First-principles data

Q: What does r²SCAN give for migration of the H interstitial in molybdenum disilicide (I4/mmm) (at the highest saddle for diffusion in three dimensions, H next to 2 Si)?
A: The shortest H-Si interatomic distance is 1.56 Å, the distance between the H atom and the closest Si site of the perfect lattice is 1.31 Å and the H jump distance is 2.10 Å.